Computed values

rs-Ga₀.₇₅Sc₀.₂₅N with 8.33 cation% Gd, 0 GPa, Ga₃₂Sc₁₂Gd₄N₄₈ quasirandom supercell, single configuration; DFT-LDA (remark: the same calculation in r2SCAN+rVV10 missed its lab check); energy above the wurtzite phase 379.9 meV per formula unit
Al₀.₇₅Sc₀.₂₅N:Hf with compensating cation vacancies, layered hexagonal with the layers fixed flat, cation-site fractions 18.8% Hf and 6.25% vacant, 0 GPa, Al₂₄Sc₁₂Hf₉N₄₈ quasirandom supercell, single configuration; HSE06 on r2SCAN+rVV10 geometries (remark: not checked against measurements); energy above the wurtzite phase 21.6 meV per formula unit
NaCl-type AlN with 4.17% Mg and 4.17% Zr substitution on the cation sublattice, 0 GPa, Al₄₄Mg₂Zr₂N₄₈ quasirandom supercell, single configuration; r²SCAN (remark: the same calculation in r2SCAN+rVV10 missed its lab check); energy above the wurtzite phase 314.3 meV per formula unit
NaCl-type AlN with 4.17% Zn and 4.17% Zr substitution on the cation sublattice, 0 GPa, Al₄₄Zn₂Zr₂N₄₈ quasirandom supercell, single configuration; GGA-PBEsol (remark: the same calculation in r2SCAN+rVV10 missed its lab check); energy above the wurtzite phase 222.9 meV per formula unit
zinc blende GaN with Ca on 25% of the cation sites and Zr on 25% of the cation sites, stress-free, one quasi-random Ga24Ca12Zr12N48 cell; r2SCAN+rVV10 (remark: not checked against measurements); energy above the wurtzite phase 111.4 meV per formula unit
zincblende AlN with 8.33% of the cations replaced by Ca and 8.33% of the anions by O, 0 GPa, Al₄₄Ca₄N₄₄O₄ quasirandom supercell, single configuration; r2SCAN+rVV10 (remark: not checked against measurements); energy above the wurtzite phase 47.1 meV per formula unit
zinc blende ZnO with uncompensated vacancies on 6.25% of the O sites, supercell of Zn₄₈O₄₅, σ_ij = 0 for all components; GGA-PBEsol (remark: not checked against measurements); energy above the wurtzite phase 13.1 meV per formula unit
h-BN-like GaN with 6.25% B substitution on the cation sublattice, layers constrained to be planar, 0 GPa, Ga₄₅B₃N₄₈ quasirandom supercell, single configuration; DFT-LDA (remark: not checked against measurements); energy above the wurtzite phase 459.1 meV per formula unit
rs-GaN with 4.17 cation% Sc, 0 GPa, Ga₄₆Sc₂N₄₈ quasirandom supercell, single configuration; HSE06 on r2SCAN+rVV10 geometries (remark: the same calculation in r2SCAN+rVV10 missed its lab check); energy above the wurtzite phase 877.1 meV per formula unit
zinc blende Al₀.₇₅Sc₀.₂₅N doped with 8.33% In on the cation sites, 0 GPa, Al₃₂Sc₁₂In₄N₄₈ quasirandom supercell, single configuration; r2SCAN+rVV10 (remark: not checked against measurements); energy above the wurtzite phase 91.4 meV per formula unit
rs-AlN with 25 cation% Y, 0 GPa, Al₃₆Y₁₂N₄₈ quasirandom supercell, single configuration; r2SCAN+rVV10 (remark: this method missed its lab check); energy above the wurtzite phase 345.0 meV per formula unit
h-BN-like ZnO with 75% Mg substitution on the cation sublattice, layers constrained to be planar, 0 GPa, Mg₃₆Zn₁₂O₄₈ quasirandom supercell, single configuration; GGA-PBEsol (remark: not checked against measurements); energy above the wurtzite phase -39.7 meV per formula unit
rs-AlN with 25 cation% Sc, 0 GPa, Al₃₆Sc₁₂N₄₈ quasirandom supercell, single configuration; DFT-LDA (remark: the same calculation in r2SCAN+rVV10 missed its lab check); energy above the wurtzite phase 63.4 meV per formula unit
ZnO:In with compensating cation vacancies, layered hexagonal with the layers fixed flat, cation-site fractions 4.17% In and 2.08% vacant, 0 GPa, Zn₄₅In₂O₄₈ quasirandom supercell, single configuration; GGA-PBEsol (remark: not checked against measurements); energy above the wurtzite phase 97.1 meV per formula unit
zb-ZnO:Li,Ga with Li on 8.33% and Ga on 8.33% of cation sites, 0 GPa, Zn₄₀Li₄Ga₄O₄₈ quasirandom supercell, single configuration; r2SCAN+rVV10 (remark: not checked against measurements); energy above the wurtzite phase 0.6 meV per formula unit
rock salt Al0.75Sc0.25N with Si on 12.5% of the cation sites and compensating vacancies on 4.17% of the cation sites, stress-free, one quasi-random Al28Sc12Si6N48 cell; HSE06 on r2SCAN+rVV10 geometries (remark: the same calculation in r2SCAN+rVV10 missed its lab check); energy above the wurtzite phase 204.3 meV per formula unit
zinc blende GaN with Zn on 4.17% of the cation sites and Zr on 4.17% of the cation sites, stress-free, one quasi-random Ga44Zn2Zr2N48 cell; GGA-PBEsol (remark: not checked against measurements); energy above the wurtzite phase 22.5 meV per formula unit
h-BN-like AlN with 41.7% Y substitution on the cation sublattice, layers constrained to be planar, 0 GPa, Al₂₈Y₂₀N₄₈ quasirandom supercell, single configuration; r²SCAN (remark: not checked against measurements); energy above the wurtzite phase 162.6 meV per formula unit
h-BN-like GaN with 41.7% Sc substitution on the cation sublattice, layers constrained to be planar, 0 GPa, Ga₂₈Sc₂₀N₄₈ quasirandom supercell, single configuration; HSE06 on r2SCAN+rVV10 geometries (remark: not checked against measurements); energy above the wurtzite phase 145.5 meV per formula unit
zinc blende AlN doped with 16.7% Cr on the cation sites, 0 GPa, Al₄₀Cr₈N₄₈ quasirandom supercell, single configuration; r2SCAN+rVV10 (remark: not checked against measurements); energy above the wurtzite phase 25.6 meV per formula unit
zb-GaN:Zn,Nb with Zn on 4.17% and Nb on 2.08% of cation sites, 0 GPa, Ga₄₅Zn₂NbN₄₈ quasirandom supercell, single configuration; DFT-LDA (remark: not checked against measurements); energy above the wurtzite phase 20.0 meV per formula unit
h-BN-like AlN with 4.17% Dy substitution on the cation sublattice, layers constrained to be planar, 0 GPa, Al₄₆Dy₂N₄₈ quasirandom supercell, single configuration; GGA-PBEsol (remark: not checked against measurements); energy above the wurtzite phase 187.9 meV per formula unit
zinc blende GaN doped with 33.3% In on the cation sites, 0 GPa, Ga₃₂In₁₆N₄₈ quasirandom supercell, single configuration; HSE06 on r2SCAN+rVV10 geometries (remark: not checked against measurements); energy above the wurtzite phase 16.7 meV per formula unit
cubic (B1) Al₀.₇₅Sc₀.₂₅N with 18.8% Zn on the cation sublattice and 6.25% compensating vacancies on the N sublattice, 0 GPa, Al₂₇Sc₁₂Zn₉N₄₅ quasirandom supercell, single configuration; r2SCAN+rVV10 (remark: this method missed its lab check); energy above the wurtzite phase 83.2 meV per formula unit